Simulation summary

Formula  Case  Method  Remark  ¹⁷O quadrupole coupling constant (C_Q) [MHz]  EFG asymmetry parameter η
InGaZnO4 in the amorphous phase  O atom (of a hydroxyl; neighbours Zn at 1.94 Å (which has 4 O), In at 2.14 Å (6 O), Zn at 2.14 Å (5 O); H at 0.986 Å; 0.99 Å from the defect) at interstitial H (charge +1; as a hydroxyl; nearest metals In at 2.4 Å, Zn at 2.5 Å, Zn at 2.6 Å, In at 2.6 Å and Ga at 2.7 Å)  r²SCAN  such values missed their lab check; a learned potential made the glass  -4.73  0.81